First-principles data

formula  space group  method  result
monoclinic FeCr<sub>2</sub>Se<sub>4</sub>  C2/m  r2SCAN  formation energy per atom -0.69 eV/atom
KRhO2  R-3m  PBE  cell volume per atom 13.0 Å³/atom
cubic Sr<sub>2</sub>CuFeO<sub>6</sub>  Fm-3m  r2SCAN+rVV10  cell volume per atom 11.0 Å³/atom
rhombohedral SbAsTe<sub>2</sub>Se  R3m  HSE06  theoretical electronic band gap 0.74 eV